Simulation summary

B3LYP-D4/C-PCM run on Hf–O hydrolysis (cluster: Hf(OH)3-OHf(OH)3, model for: HfO2, reagent and solvent: water), extra explicit H2O: 3, medium: pure water, reaction: hydrolysis (remark: this method missed its lab check; the metal has fewer neighbors than in many solids, so may react far more easily than its film; the metal may hold too few waters; ωB97M-V's barriers on metals are below measured ones; forms with a further bridge, which can be much lower, were left out) finished: increase in Gibbs energy at 25 °C across the pair of points setting the barrier in ωB97M-V = 52.5 kJ mol⁻¹